Computed values

Formula  Space group  Functional  ΔHf [eV per atom]
monoclinic FLuO₁₀Rb₂Si₄  P2₁/m  r2SCAN meta-GGA  -3.1
SrCu4Zn8  I4/mmm  r2SCAN meta-GGA  -0.1
triclinic C₁₄H₁₈N₂O₅  P1̄  r2SCAN+rVV10  -0.4
cubic AlCaF₆  Fm3̄m  r2SCAN meta-GGA  -3.4
monoclinic Dy₄S₁₂Si₃  P2₁/c  r2SCAN meta-GGA  -1.6
tetragonal In₃Sc₄Zn  P4/mmm  r2SCAN meta-GGA  -0.5
orthorhombic NbRhZn₂  Pmmn  r2SCAN meta-GGA  -0.3
monoclinic Ag₃F₆I₂Pu  C2/m  r2SCAN+U  -2.0
tetragonal AlPd₂SbTi₂  I4̄2d  r2SCAN meta-GGA  -0.7
tetragonal FeRuZr₂  P4/mmm  r2SCAN meta-GGA  -0.4
tetragonal InRb₂Se₄Tl  I4̄  r2SCAN+rVV10  -0.9
C12H18O2S  P-1  r2SCAN+rVV10  -0.2
monoclinic Cs₃NaTe₆U₂  C2/m  r2SCAN+rVV10  -1.2
monoclinic ISiTe  C2/m  r2SCAN+rVV10  -0.2
rhombohedral F₆IrRu  R3̄  r2SCAN meta-GGA  -1.7
orthorhombic Ga₄LaRh₂Sr  Amm2  r2SCAN meta-GGA  -0.7
RbBiCoCl6  C2  r2SCAN+U+rVV10  -1.4
Y3Pt2AgIn3  P-62m  r2SCAN meta-GGA  -0.9
cubic BaRhSn  P2₁3  r2SCAN meta-GGA  -0.6
tetragonal BaCu₄S₄  I4/m  r2SCAN meta-GGA  -0.8
monoclinic CrF₄Mg  C2/c  r2SCAN+U  -3.2
hexagonal AsC₂GeTi₄  P6̄m2  r2SCAN meta-GGA  -0.9
LaGe3  P63/mmc  r2SCAN meta-GGA  -0.5
monoclinic Ca₄CrFe₃O₁₀  P2₁/c  r2SCAN+U  -2.5